Simulation summary

With ωB97M-V//ωB97X-D3(BJ), we obtain for gaseous MoF5(hmds) (name: (bis(trimethylsilyl)amido)pentafluoromolybdenum) a nitrogen 2p content of the orbital vacated by vertical electron removal of 41 %, a carbon 2p content of the orbital vacated by vertical electron removal of 28 %, a fluorine 2p content of the orbital vacated by vertical electron removal of 11 %, a molybdenum 4d content of the orbital vacated by vertical electron removal of 10 % and an rms radius of the hole orbital for vertical ionization of 2.3 Å.